* Ti2RuSi2 in Immm, +1.6% biaxial strain in the (001) plane: HSE volume 14.8 Å³/atom
* SrMgZn2 in R-3m: GGA-PBEsol volume 24.6 Å³/atom
* Sc2ZrIn in P4/mmm, (001) in-plane biaxial strain of +2%: DFT-LDA volume 21.6 Å³/atom
* Cs2RbBr3 in P-3m1: mBEEF volume 47.5 Å³/atom
* W2TaAl3 in Cmmm: HSE volume 15.6 Å³/atom
* BaAl2SnO6 in R-3: MACE-MPA-0 (machine-learned potential) volume 14.8 Å³/atom
* Hf3SnO8 in I-42m: GAM volume 11.7 Å³/atom
* Na2CaPbBr6 in R3: HSE volume 32.9 Å³/atom